Calculated properties

formula  space group  case  theory  result  experimental value
NbIr  Cmcm  -  HISS+SOC  theoretical band gap 0.00 eV  NbIr (phase not stated): band gap = 0 eV (a metal, no gap)
Al2Se5  C2/m, No. 12  -1% uniaxial strain along [010]  rVV10  lowest optical phonon at the zone centre (negative if imaginary) 19.28 cm⁻¹  -
SnCdS2  C2  -  PBEsol+SOC  theoretical band gap 0.40 eV  -
Pb2Hg4Se3S3  P1  +2% biaxial strain in the (001) plane  PBEsol  volume 29.2 Å³ per atom  -